{"compound": "D03 YMg3", "method": "DFT-r2SCAN", "shear modulus [GPa]": 29.7, "Young's modulus [GPa]": 72.3, "Poisson ratio": 0.22, "density [g/cm³]": 2.75, "hydrostatic bulk modulus [GPa]": 42.7, "universal anisotropy index": 1.6}
{"compound": "Sm2CoGa8", "space_group": "P4/mmm", "method": "DFT-r2SCAN", "formation energy [eV/atom]": -0.48}
{"compound": "WO(PO4)", "space_group": "C2/c", "method": "r2SCAN+U", "electron density of states mass [m_e]": 1.7, "effective density of conduction states at 300 K [per cm³]": 5.5e+19, "distance to the next conduction band of its spin [eV]": 0.09, "hole mass [m_e]": 5.1, "hole density of states mass [m_e]": 8.5, "effective density of valence states at 300 K [per cm³]": 6.2e+20}
{"compound": "rhombohedral Ba2ZnSbO6", "space_group": "No. 166", "method": "DFT-r2SCAN", "mean Bader basin volume (Ba) [Å³]": 22.9, "mean Bader basin volume (Zn) [Å³]": 8.0, "mean Bader basin volume (Sb) [Å³]": 8.8, "mean Bader basin volume (O) [Å³]": 13.6}
{"compound": "triclinic C13H16N2O3Pd", "space_group": "No. 2", "method": "r2SCAN+rVV10", "hole mass (at 22° from the normal to the ac plane) [m_e]": 4.5, "hole mass (at 17° from [101]) [m_e]": 6.4, "hole mass (at 19° from a) [m_e]": 38}
{"compound": "trigonal Li6U2ZrN6", "space_group": "No. 162", "method": "DFT-r2SCAN", "net magnetic moment [μB/atom]": 0.00}
{"compound": "orthorhombic SrTi3Bi4", "space_group": "No. 69", "method": "r2SCAN+rVV10", "elastic constant (C11) [GPa]": 129, "elastic constant (C12) [GPa]": 29.3, "elastic constant (C13) [GPa]": 28.0, "elastic constant (C22) [GPa]": 128, "elastic constant (C23) [GPa]": 37.0, "elastic constant (C33) [GPa]": 98.2}
{"compound": "orthorhombic Pt2Cu3Ga", "space_group": "No. 25", "method": "DFT-r2SCAN", "volume [Å³/atom]": 13.3}
{"compound": "Y4SnSb3", "space_group": "Pm-3m", "method": "r2SCAN+rVV10", "formation energy [eV/atom]": -1.21}
{"compound": "tetragonal VPt12Zn3", "space_group": "No. 123", "method": "DFT-r2SCAN", "electrons per atom (filled shells, V 3d)": 3.8, "band centre from the Fermi level (filled shells, V 3d) [eV]": -2.35, "electrons per atom (filled shells, Pt 5d)": 9.0, "band centre from the Fermi level (filled shells, Pt 5d) [eV]": -3.49, "electrons per atom (filled shells, Zn 3d)": 10, "band centre from the Fermi level (filled shells, Zn 3d) [eV]": -7.08}
{"compound": "tetragonal Nb3Au2", "space_group": "No. 139", "method": "DFT-r2SCAN", "states at the Fermi level [per eV per atom]": 0.68}
{"compound": "tetragonal CsRb2NbTe4", "space_group": "No. 121", "method": "r2SCAN+rVV10 shifted to the HSE06 gap", "refractive index at long wavelengths": 2.38, "electronic permittivity": 5.66, "refractive index at 589 nm": 2.90, "birefringence at long wavelengths": 0.019, "birefringence at 589 nm": 0.051, "onset of direct absorption at 1 per μm [eV]": 1.79}